Calculations on the (11-20) facet of ordered AlP0.5As0.5 [R3m, No. 160] (15.8 Å slab) with HSE06@PBE yield a CBM depth below vacuum of 4.16 eV.

With PBEsol+D3, we obtain for a two-dimensional structure of ordered AlSe0.5S0.5 [P-3m1, No. 164] (layer count 1) (remark: doubtful) a CBM depth below vacuum of 4.04 eV.

With DFT-PBEsol, we obtain for the (010) facet of BaSnS2 [P2_1/c, No. 14] (12.0 Å slab) a CBM depth below vacuum of 2.06 eV.

With DFT-PBEsol, we obtain for the (100) facet of AlNO4 [P2_1, No. 4] (3.9 Å slab) a CBM depth below vacuum of 2.77 eV.

With HSE06@PBE, we obtain for the (100) facet of InGaAlAs3 [Imm2, No. 44] (10.3 Å slab) a CBM depth below vacuum of 4.04 eV.

With DFT (LDA), we obtain for the (11-20) facet of MgCdSTe [R3m, No. 160] (6.5 Å slab) a CBM depth below vacuum of 3.76 eV.

Calculations on the (11-20) facet of ordered In0.5Ga0.5Sb [P3m1, No. 156] (6.7 Å slab) with DFT-PBEsol yield a CBM depth below vacuum of 4.45 eV.

Calculations on the (010) surface of In4P2AsSb [Cm] (4.3 Å film) with DFT-PBE yield a CBM depth below vacuum of 3.37 eV.

Calculations on the (010) facet of AuAlS3 [Cc, No. 9] (22.5 Å slab) with DFT-PBE yield a CBM depth below vacuum of 5.82 eV.

Calculations on the (110) surface of stishovite (SiO2) [P42/mnm] (12.0 Å film) with DFT-PBE yield a CBM depth below vacuum of 4.10 eV. As measured, SiO2 (amorphous) has an electron affinity of 0.9 eV (300 K, approximate).

Calculations on the (010) facet of CaC2-II (4.1 Å slab) with DFT-PBEsol yield a CBM depth below vacuum of 2.57 eV.

Calculations on the (010) facet of Ge3SSeTe [Cm, No. 8] (6.0 Å slab) with HSE06@PBE yield a CBM depth below vacuum of 4.26 eV.

With DFT-r2SCAN, we obtain for a sheet of InSe a CBM depth below vacuum of 3.61 eV.

With DFT (LDA), we obtain for the (110) facet of ordered Ge0.5Si0.5O2 [I4_1md, No. 109] (4.3 Å slab) a CBM depth below vacuum of 5.87 eV.

With DFT-r2SCAN, we obtain for the (100) facet of MgZn2Te3 [Imm2, No. 44] (4.4 Å slab) a CBM depth below vacuum of 2.74 eV.

Calculations on a two-dimensional structure of W2MoS6 [Cm, No. 8] (2-layer-thick film) with optB88-vdW (remark: doubtful) yield a CBM depth below vacuum of 4.14 eV.

Calculations on the (110) surface of Na3Bi [Fm-3m] (13.4 Å film) with DFT-r2SCAN yield a CBM depth below vacuum of 3.42 eV.

With DFT-PBE, we obtain for the (0001) surface of β-Si3N4 [P63/m] (4.4 Å film) a CBM depth below vacuum of 4.62 eV. Measurements on Si3N4 (amorphous) find an electron affinity of 2.1 eV.

Calculations on the (010) surface of SnGe2Te3 [Cm] (6.4 Å film) with DFT-PBEsol yield a CBM depth below vacuum of 4.17 eV.

Calculations on the (110) facet of AgInTe2 [I-42d, No. 122] (4.6 Å slab) with DFT-PBE yield a CBM depth below vacuum of 3.89 eV.

Calculations on a (110) film of CaTe (about 9 Å thick, with Cd for the outermost Ca) with DFT-HSE06 yield a CBM depth below vacuum of 4.99 eV.

With DFT-PBEsol, we obtain for the (110) facet of diamond (C) (3.8 Å layer with hydrogen surface passivation) a CBM depth below vacuum of 1.07 eV.

With DFT-PBEsol, we obtain for the (11-20) surface of 2H-ScCuO2 [P63/mmc] (8.0 Å film) a CBM depth below vacuum of 2.08 eV.

Calculations on the (11-20) facet of ordered Ga0.5Al0.5Sb [R3m, No. 160] (8.8 Å slab) with DFT-PBE yield a CBM depth below vacuum of 3.97 eV.

With DFT-PBEsol, we obtain for the (11-20) facet of ordered Ga0.5Al1.5O3 [R-3, No. 148] (9.7 Å slab) a CBM depth below vacuum of 4.27 eV.

Calculations on the (11-20) facet of ZnSnN2 [R3m, No. 160] (5.1 Å slab) with DFT-PBEsol yield a CBM depth below vacuum of 4.88 eV.

With DFT-PBE, we obtain for the (10-10) facet of wurtzite ZnS [P6_3mc, No. 186] (13.0 Å slab) a CBM depth below vacuum of 3.41 eV. As measured, ZnS (phase not stated) has an electron affinity of 3.9 eV (300 K).

With DFT-PBE, we obtain for the (100) facet of ordered Zr0.5Ti0.5O2 [Pmma, No. 51] (9.7 Å slab) a CBM depth below vacuum of 4.29 eV.

Calculations on the (11-20) facet of Pb4S2SeTe [R3m, No. 160] (6.6 Å slab) with DFT-PBE yield a CBM depth below vacuum of 3.89 eV.

Calculations on a two-dimensional structure of AlCl3 [C2/m, No. 12] (4-layer-thick film) with PBE+rVV10L yield a CBM depth below vacuum of 2.51 eV.

With DFT-PBE, we obtain for the (110) facet of B3 ZnO (6.5 Å slab) a CBM depth below vacuum of 4.62 eV. When ZnO (P63mc) is measured, the electron affinity is 4.35 eV (approximate).

Calculations on a two-dimensional structure of 2H-PbI2 (4-layer-thick film) with DFT (LDA) yield a CBM depth below vacuum of 4.01 eV.